Computed values

bixbyite In2O3, O_{i} defect, charge +1, spin 1/2, about C1 symmetry, nucleus: In with 6 O at 2.16 to 2.23 Å, 4.69 Å from the atom with the most spin by PBEsol on HSE06 geometries -> quadrupole coupling eQVzz/h of ¹¹⁵In 143 MHz, net spin on the atom (in its Voronoi cell) 0.001 electrons
InGaZnO4 (P2/m), N_{O}–V_{Zn} complex, Ga and Zn ordered in rows, charge -2, spin 1/2, on the O site with 2 Ga and 2 Zn at a mean 2.03 Å, about Cs symmetry, nucleus: In with 6 O at 2.14 to 2.23 Å, 3.1 Å from the atom with the most spin by PBEsol on HSE06 geometries -> quadrupole coupling eQVzz/h of ¹¹⁵In 149 MHz, net spin on the atom (in its Voronoi cell) 0.000 electrons